Computed values

Q: What does r²SCAN give for orthorhombic Al1 Ge1 Ho1 in Cmcm, #63?
A: The stiffness coefficient c$_{44}$ is 56.0 GPa, the stiffness coefficient c$_{55}$ is 48.5 GPa and the stiffness coefficient c$_{66}$ is 87.1 GPa.

Task: estimate the r²SCAN result for trigonal Cs2 F6 Sn1 in P$\bar{3}$m1, #164.
Answer: stiffness coefficient c$_{11}$ 45.6 GPa, stiffness coefficient c$_{12}$ 19.9 GPa, stiffness coefficient c$_{13}$ 16.5 GPa, stiffness coefficient c$_{33}$ 32.4 GPa, stiffness coefficient c$_{44}$ 13.3 GPa and stiffness coefficient c$_{14}$ -3.3 GPa

Q: What does r2SCAN+U give for triclinic Cr2 Mn1 O6 V1 in P1, #1?
A: The stiffness coefficient c$_{44}$ is 103 GPa, the stiffness coefficient c$_{55}$ is 99.6 GPa, the stiffness coefficient c$_{66}$ is 91.7 GPa, the stiffness coefficient c$_{14}$ is -3.8 GPa, the stiffness coefficient c$_{15}$ is 4.4 GPa and the stiffness coefficient c$_{16}$ is -2.6 GPa.

Q: What does r²SCAN give for SrAl2 in Imma?
A: The stiffness coefficient c$_{11}$ is 100 GPa, the stiffness coefficient c$_{12}$ is 19.7 GPa, the stiffness coefficient c$_{13}$ is 28.8 GPa, the stiffness coefficient c$_{22}$ is 94.7 GPa, the stiffness coefficient c$_{23}$ is 30.2 GPa and the stiffness coefficient c$_{33}$ is 75.4 GPa.

Q: What does r²SCAN give for monoclinic Cl3 O8 Rb3 S2 Sn2 in C2/m, #12?
A: The stiffness coefficient c$_{11}$ is 28.8 GPa, the stiffness coefficient c$_{12}$ is 11.6 GPa, the stiffness coefficient c$_{13}$ is 11.6 GPa, the stiffness coefficient c$_{22}$ is 61.0 GPa, the stiffness coefficient c$_{23}$ is 12.3 GPa and the stiffness coefficient c$_{33}$ is 37.7 GPa.

Task: estimate the r²SCAN result for Ni8GeSi7 in P-1.
Answer: stiffness coefficient c$_{11}$ 321 GPa, stiffness coefficient c$_{12}$ 44.1 GPa, stiffness coefficient c$_{13}$ 157 GPa, stiffness coefficient c$_{22}$ 325 GPa, stiffness coefficient c$_{23}$ 161 GPa and stiffness coefficient c$_{33}$ 229 GPa

Task: estimate the r²SCAN result for Ta2VB4 in Immm.
Answer: stiffness coefficient c$_{11}$ 616 GPa, stiffness coefficient c$_{12}$ 160 GPa, stiffness coefficient c$_{13}$ 135 GPa, stiffness coefficient c$_{22}$ 498 GPa, stiffness coefficient c$_{23}$ 180 GPa and stiffness coefficient c$_{33}$ 596 GPa

Task: estimate the r²SCAN result for orthorhombic Ga1 La2 Rh2 in Immm, #71.
Answer: stiffness coefficient c$_{44}$ 11.1 GPa, stiffness coefficient c$_{55}$ 13.9 GPa and stiffness coefficient c$_{66}$ 21.6 GPa

Task: estimate the r²SCAN result for triclinic Ag5 Al4 in P$\bar{1}$, #2.
Answer: stiffness coefficient c$_{11}$ 155 GPa, stiffness coefficient c$_{12}$ 76.0 GPa, stiffness coefficient c$_{13}$ 74.5 GPa, stiffness coefficient c$_{22}$ 160 GPa, stiffness coefficient c$_{23}$ 75.3 GPa and stiffness coefficient c$_{33}$ 196 GPa

Q: What does r²SCAN give for monoclinic Au2 Sn2 Zn1 in P2$_1$/m, #11?
A: The stiffness coefficient c$_{44}$ is 33.9 GPa, the stiffness coefficient c$_{55}$ is 22.8 GPa, the stiffness coefficient c$_{66}$ is 13.9 GPa, the stiffness coefficient c$_{15}$ is -4.6 GPa, the stiffness coefficient c$_{25}$ is 9.1 GPa and the stiffness coefficient c$_{35}$ is 3.4 GPa.

Task: estimate the r²SCAN result for cubic Ag1 Bi1 Cs2 F6 in Fm$\bar{3}$m, #225.
Answer: stiffness coefficient c$_{11}$ 67.1 GPa, stiffness coefficient c$_{12}$ 31.5 GPa and stiffness coefficient c$_{44}$ 9.8 GPa

Q: What does r2SCAN+rVV10 give for Ba3Ta2S8 in P2/m?
A: The stiffness coefficient c$_{46}$ is 1.2 GPa.